{"compound": "4H-SiC", "space_group": "#186", "system": "Zr_{C}, 4H polytype, C k site, charge state +2, Zr relaxed off-site, free-carrier scattering neglected, defect concentration 1×10²⁰ cm⁻³, directionally averaged", "method": "r2SCAN + T-matrix and Boltzmann transport", "remark": "this method missed its lab check on dopants that give free carriers; the defect's scattering is probably a little low", "lattice thermal conductivity at 300 K (free paths limited by boundaries to 20 nm) [W/(m K)]": 19.8, "lattice thermal conductivity at 300 K (free paths limited by boundaries to 100 nm) [W/(m K)]": 35.0, "lattice thermal conductivity at 300 K (free paths limited by boundaries to 1000 nm) [W/(m K)]": 52.2}